r2SCAN+rVV10 gives orthorhombic ZrPt intermetallic (Cmcm) a total magnetic moment per atom of 0.00 μB per atom.

r2SCAN+rVV10 predicts that tetradymite-type Bi2Te2Se has an energy per unit area required to peel a layer from the bulk of 18.6 meV/Å^2.

PBEsol predicts that hexagonal LiPdSb (lithium palladium antimonide) (P63/mmc) has a bulk modulus K of 89 GPa.

r2SCAN+rVV10 predicts that the (12-32) surface of rhombohedral In6SnBr8 (indium tin bromide) (R-3) has a surface energy σ of 0.20 J/m^2.